According to PET-MAD-S 1.6+D3(BJ) (machine-learned potential), ZrSn3Se8 (P-3m1) has an energy of formation of -0.69 eV/atom.
At the LDA level, trigonal HfSSe (P3m1, no. 156) shows a volume of 21.9 Å³/atom.
According to PBE+SOC, diamond-cubic germanium (111) (16.4 Å film, hydrogen-capped) has an ionization energy of 4.27 eV.
At the PET-OMAD-S (machine-learned potential) level, a N-on-S substitution (N$_\text{S}$) in hexagonal NbSTe (P$\bar{6}$m2, no. 187) (1 in 8) (remark: doubtful: it includes the strain energy of another functional's geometry) shows a substitution energy of 1.42 eV.
According to PBEsol, Pb substituting for Ga in alpha-HGaO2 (Pnma) (25% Pb) has a lattice constant a of 10.29 Å, a lattice constant b of 3.093 Å, a lattice constant c of 4.592 Å, a mean distance from the doped site to its 6 nearest neighbours of 2.313 Å and a change in volume per atom of 12.18 %.
At the LDA level, tetragonal CuSnO$_2$ (P4mm, no. 99) (remark: doubtful: it relaxed to a cell whose proportions differ from the given one's by over 8%) shows an energy of formation of -1.02 eV/atom.
According to LDA, RuAs (Pnma) has a density of states within about 0.2 eV of the Fermi level of 0.746 states/eV per atom.
According to LDA, monoclinic AlGa$_3$P$_3$As (Cm, no. 8) has an energy of mixing from Ga4P3As and Al4P3As in the Cm structure of 1.659 meV/atom.
According to PBEsol, B20 manganese silicide (001) (6.7 Å film) has a density of states within about 0.2 eV of the Fermi level of 0.599 states/eV per atom, a spin polarisation near the Fermi level of -36.36 % and a largest spin moment on one atom of 2.572 μB.
At the LDA level, tetragonal LaBiAl$_2$O$_6$ (P4/mmm, no. 123) (remark: doubtful: it includes the strain energy of another functional's geometry) shows an energy of mixing from LaAlO3 and BiAlO3 in the Pm-3m structure of -3.616 meV/atom.
At the LDA level, neutral Cu at an interstitial site (Cu$_\text{i}$) in trigonal TeSe (P3$_2$21, no. 154) (24-atom cell) shows a computed gap between filled and empty levels of 0.000 eV.
At the LDA level, orthorhombic PtPdSi$_2$ (010) (Pmc2$_1$, no. 26) (11.9 Å film) shows a mean distance to the nearest neighbour of 2.378 Å, a distance between the film's outermost nuclei of 10.60 Å and a shortest distance between two atoms of 2.342 Å.
According to r2SCAN, a neutral Al-on-Pt antisite in B20 PtAl (P213) (32-atom cell, Al-rich) has a defect formation energy of -0.22 eV.
According to SevenNet-0 (machine-learned potential), the (100) surface of titania(B) (C2/m, no. 12) (11.8 Å film) has a surface energy of 0.69 J/m2. Measurements on TiO2 (rutile, P42/mnm) find a mean surface energy of 2.2 J/m² (anhydrous surface).
At the PBE level, a sheet of Sn3S2Se4 shows an electron affinity of 5.25 eV.
At the r2SCAN level, zinc-blende gallium(III) nitride (110) (8.0 Å film) (remark: doubtful: it includes the strain energy of another functional's geometry) shows a surface energy of 1.99 J/m2.
According to PBE, β-tin(IV) nitride (0001) (P6$_3$/m, no. 176) (3.4 Å film) has an electron affinity of 5.06 eV.
According to LDA, a Be-on-Ga substitution (Be$_\text{Ga}$) (site 3 of 6) in trigonal Ga$_6$PAs$_5$ (P3m1, no. 156) (1 in 18) has a lattice constant a of 3.925 Å, a lattice constant c of 19.15 Å, a mean distance from the doped site to its 4 nearest neighbours of 2.225 Å and a change in volume per atom of -1.667 %.
At the PBE+D3(BJ) level, a two-dimensional crystal of α-hafnium nitride bromide (2 layers) shows an ionization energy of 6.09 eV.
At the PBEsol level, neutral H at an interstitial site (H$_\text{i}$) in orthorhombic silicon dioxide (Pna2$_1$, no. 33) (24-atom cell) (remark: doubtful) shows a largest spin moment on one atom of 0.366 μB.
According to PBE, the (110) surface of GeSiO4 (C2221) (10.0 Å film) has an ionization energy of 8.23 eV.
According to PET-OMat-S (machine-learned potential), W2MoN3 (P3m1) has an elastic constant C44 of 48.66 GPa.
At the PBEsol level, monoclinic ordered ZnS$_{0.5}$Se$_{0.5}$ (010) (Cm, no. 8) (9.7 Å film) shows a computed smallest direct gap of 2.074 eV.
At the LDA level, a two-dimensional crystal of monoclinic WMoS$_2$Te$_2$ (Cm, no. 8) (2 layers) (remark: doubtful) shows an ionization energy of 5.96 eV.
According to PBEsol, trigonal ordered Sn$_{0.5}$Ge$_{0.5}$ (10$\bar{1}$0) (P$\bar{3}$m1, no. 164) (11.1 Å film, hydrogen-capped) has a work function of 4.31 eV.
At the PBE level, a N-on-C substitution (N$_\text{C}$) (next to 4 Si) in trigonal NbSiC$_2$ (P3m1, no. 156) (1 in 16) shows a lattice constant a of 3.200 Å, a lattice constant c of 11.06 Å, a mean distance from the doped site to its 4 nearest neighbours of 1.973 Å and a change in volume per atom of -0.699 %.
At the PBEsol level, rhombohedral CSi$_3$ (11$\bar{2}$0) (R3m, no. 160) (4.9 Å film) shows a density of states within about 0.2 eV of the Fermi level of 0.358 states/eV per atom.
According to PBEsol, rhombohedral ZnCdTiSnO$_6$ (R3, no. 146) has a density of 6.323 g/cm³, a mean distance to the nearest neighbour of 1.980 Å, a lattice constant a of 5.291 Å, a lattice constant c of 14.31 Å, a mean distance from Cd to its 6 nearest neighbours of 2.300 Å and a mean distance from Zn to its 6 nearest neighbours of 2.177 Å.
At the PBE level, trigonal Ti$_3$CN$_2$ (P$\bar{3}$m1, no. 164) shows a density of states within about 0.2 eV of the Fermi level of 0.393 states/eV per atom, a shear modulus (Hill average) of 190.7 GPa, a Young's modulus (Hill average) of 462.4 GPa, an elastic constant C11 of 519.2 GPa, an elastic constant C12 of 137.9 GPa and an elastic constant C13 of 149.3 GPa.
According to HSE06@PBE, a two-dimensional crystal of PbSnSeS has a computed band gap of 1.65 eV.
According to revPBE, beta′-AuZn has a density of states within about 0.4 eV of the Fermi level of 0.233 states/eV per atom.
At the PBEsol level, chalcopyrite AIS (110) (8.2 Å film) shows a mean distance to the nearest neighbour of 2.431 Å, a distance between the film's outermost nuclei of 7.043 Å and a shortest distance between two atoms of 2.368 Å.